Calculated properties

[HSE06] Cs3KHgSe3 (space group P-62c): calculated band gap = 2.4 eV
[HSE06] antiperovskite Ca3BiN (space group Pm-3m): calculated band gap = 1.0 eV
[r2SCAN] CaFe5As3 (space group P2_1/m): calculated band gap = 0.0 eV
[HSE06] K3NbO4 (space group I-42m): calculated band gap = 5.1 eV
[HSEsol] Li4RaBaTe4 (space group Cmmm): calculated band gap = 2.0 eV
[r2SCAN+rVV10] Ag2SiP2 (space group I-42d): calculated band gap = 0.3 eV
[r2SCAN] CuZr3S6 (space group R-3): calculated band gap = 0.0 eV
[HSE06] NaHfON (space group P3m1): calculated band gap = 4.7 eV